DFT results

According to r2SCAN+U, BiMn6O8(PO4) in F-43m, no. 216 has a mean Bader charge (Bi) of 2.00 e, a mean Bader charge (Mn) of 1.73 e, a mean Bader charge (P) of 3.88 e and a mean Bader charge (O) of -1.36 e.
At the r²SCAN level, Cu2TaGe in P4/mmm shows a mean Bader charge (Cu) of -0.26 e, a mean Bader charge (Ta) of 1.11 e and a mean Bader charge (Ge) of -0.59 e.
According to r2SCAN+rVV10, FrMgBr3 in P6_3/mmc, no. 194 has a mean Bader charge (Fr) of 0.87 e, a mean Bader charge (Mg) of 1.71 e and a mean Bader charge (Br) of -0.86 e.
According to r2SCAN+U+rVV10, CuNpO2(TeO3)2 in P-1 has a mean Bader charge (Cu) of 1.27 e, a mean Bader charge (Np) of 2.89 e, a mean Bader charge (Te) of 2.44 e and a mean Bader charge (O) of -1.13 e.
According to r²SCAN, Ca8AsP5 in I-4, no. 82 has a mean Bader charge (Ca) of 1.40 e, a mean Bader charge (As) of -1.78 e and a mean Bader charge (P) of -1.89 e.
At the r2SCAN+U level, MnSc2O4 in Fd-3m shows a mean Bader charge (Mn) of 1.51 e, a mean Bader charge (Sc) of 2.07 e and a mean Bader charge (O) of -1.41 e.
At the r²SCAN level, TaV3Mo6 in P-1, no. 2 shows a mean Bader charge (Ta) of 0.27 e, a mean Bader charge (V) of 0.58 e and a mean Bader charge (Mo) of -0.33 e.
At the r2SCAN+rVV10 level, NH4ScF4 in Pnma shows a mean Bader charge (N) of -1.17 e, a mean Bader charge (H) of 0.51 e, a mean Bader charge (Sc) of 2.26 e and a mean Bader charge (F) of -0.78 e.
At the r²SCAN level, BaAl2SiS6 in P1, no. 1 shows a mean Bader charge (Ba) of 1.60 e, a mean Bader charge (Al) of 2.34 e, a mean Bader charge (Si) of 2.70 e and a mean Bader charge (S) of -1.50 e.
According to r²SCAN, SrCuIn5 in P4/mmm, no. 123 has a mean Bader charge (Sr) of 1.24 e, a mean Bader charge (Cu) of -0.39 e and a mean Bader charge (In) of -0.17 e.
According to r²SCAN, VPt6Zn in P4/mmm, no. 123 has a mean Bader charge (V) of 1.45 e, a mean Bader charge (Pt) of -0.37 e and a mean Bader charge (Zn) of 0.77 e.
At the r²SCAN level, Ag2Zn5Al in Pbam, no. 55 shows a mean Bader charge (Ag) of -0.51 e, a mean Bader charge (Zn) of 0.03 e and a mean Bader charge (Al) of 0.87 e.
At the r2SCAN+rVV10 level, Cs2CeAg2S4 in C2/m, no. 12 shows a mean Bader charge (Cs) of 0.79 e, a mean Bader charge (Ag) of 0.32 e, a mean Bader charge (Ce) of 1.94 e and a mean Bader charge (S) of -1.04 e.
At the r²SCAN level, Cu2CdGeSe3S in Cm, no. 8 shows a mean Bader charge (Cu) of 0.45 e, a mean Bader charge (Cd) of 0.84 e, a mean Bader charge (Ge) of 1.06 e, a mean Bader charge (Se) of -0.66 e and a mean Bader charge (S) of -0.83 e.
According to r2SCAN+U, Ca4FeAl5Si6O24(OH)2 in Pm, no. 6 has a mean Bader charge (Ca) of 1.66 e, a mean Bader charge (Fe) of 1.98 e, a mean Bader charge (Al) of 2.60 e, a mean Bader charge (H) of 0.62 e, a mean Bader charge (Si) of 3.32 e and a mean Bader charge (O) of -1.65 e.
According to r²SCAN, FeNi2 in Cmcm, no. 63 has a mean Bader charge (Fe) of 0.43 e and a mean Bader charge (Ni) of -0.21 e.
According to r²SCAN, HfIrPdIn in F-43m, no. 216 has a mean Bader charge (Hf) of 1.80 e, a mean Bader charge (Ir) of -1.61 e, a mean Bader charge (Pd) of -0.77 e and a mean Bader charge (In) of 0.57 e.
According to r2SCAN+rVV10, CsRb2CaBr5 in Immm has a mean Bader charge (Cs) of 0.88 e, a mean Bader charge (Rb) of 0.85 e, a mean Bader charge (Ca) of 1.54 e and a mean Bader charge (Br) of -0.82 e.
At the r²SCAN level, BaSr3Cu in Pm-3m shows a mean Bader charge (Ba) of 0.37 e, a mean Bader charge (Sr) of 0.66 e and a mean Bader charge (Cu) of -2.35 e.
At the r2SCAN+rVV10 level, C6H7AgN2O2S in P2_1/c, no. 14 shows a mean Bader charge (Ag) of 0.57 e, a mean Bader charge (C) of 0.20 e, a mean Bader charge (O) of -1.40 e, a mean Bader charge (N) of -1.39 e, a mean Bader charge (H) of 0.09 e and a mean Bader charge (S) of 3.16 e.
At the r²SCAN level, Cu2Cr3SbS8 in R-3m, no. 166 shows a mean Bader charge (Cu) of 0.60 e, a mean Bader charge (Cr) of 1.41 e, a mean Bader charge (Sb) of 1.67 e and a mean Bader charge (S) of -0.89 e.
At the r²SCAN level, Ni2MnSi in P4/mmm, no. 123 shows a mean Bader charge (Ni) of -0.36 e, a mean Bader charge (Mn) of 0.70 e and a mean Bader charge (Si) of 0.02 e.
At the r²SCAN level, PdInGa4 in I4/mcm, no. 140 shows a mean Bader charge (Pd) of -0.85 e, a mean Bader charge (In) of 0.36 e and a mean Bader charge (Ga) of 0.12 e.
At the r2SCAN+U+rVV10 level, RbCdFeBr5 in C2/c shows a mean Bader charge (Rb) of 0.86 e, a mean Bader charge (Cd) of 1.10 e, a mean Bader charge (Fe) of 1.21 e and a mean Bader charge (Br) of -0.63 e.
At the r²SCAN level, LaMgIrSi2 in I-4m2, no. 119 shows a mean Bader charge (La) of 1.48 e, a mean Bader charge (Mg) of 1.59 e, a mean Bader charge (Ir) of -1.65 e and a mean Bader charge (Si) of -0.71 e.
At the r2SCAN+rVV10 level, Cs4TeClF in P2_1/m, no. 11 shows a mean Bader charge (Cs) of 0.80 e, a mean Bader charge (Te) of -1.46 e, a mean Bader charge (Cl) of -0.86 e and a mean Bader charge (F) of -0.88 e.
According to r²SCAN, CsHgBeF6 in C2, no. 5 has a mean Bader charge (Cs) of 0.96 e, a mean Bader charge (Hg) of 1.61 e, a mean Bader charge (Be) of 1.78 e and a mean Bader charge (F) of -0.72 e.
According to r²SCAN, La2MgRh4Si3 in P-4m2, no. 115 has a mean Bader charge (La) of 1.56 e, a mean Bader charge (Mg) of 1.53 e, a mean Bader charge (Rh) of -1.27 e and a mean Bader charge (Si) of 0.13 e.
According to r2SCAN+rVV10, CePuH2Cl4 in P-6m2, no. 187 has a mean Bader charge (Ce) of 1.96 e, a mean Bader charge (Pu) of 1.93 e, a mean Bader charge (H) of -0.57 e and a mean Bader charge (Cl) of -0.69 e.
At the r²SCAN level, Mg3PdPt2 in P4/mmm, no. 123 shows a mean Bader charge (Mg) of 1.61 e, a mean Bader charge (Pd) of -1.46 e and a mean Bader charge (Pt) of -1.68 e.
At the r²SCAN level, Hg3ZrS2F6 in P-3m1, no. 164 shows a mean Bader charge (Hg) of 0.83 e, a mean Bader charge (Zr) of 2.88 e, a mean Bader charge (S) of -0.37 e and a mean Bader charge (F) of -0.77 e.
According to r2SCAN+U+rVV10, CsSrMn2Br8 in P-3, no. 147 has a mean Bader charge (Cs) of 0.87 e, a mean Bader charge (Sr) of 1.59 e, a mean Bader charge (Mn) of 1.32 e and a mean Bader charge (Br) of -0.64 e.